Simulation summary

Compound; Space group; System; Functional; a [Å]; c-axis lattice parameter [Å]; D_calc [g cm⁻³]; avg. NN distance r_NN [Å]; Minimum first-shell distance around N [Å]; Longest N bond length in the first coordination shell [Å]
ordered Sc0.5Al0.5N; R3m; under biaxial strain of +0.75% in the (10-10) plane; DFT-PBEsol; 3.240; 16.30; 3.337; 1.953; 1.905; 2.135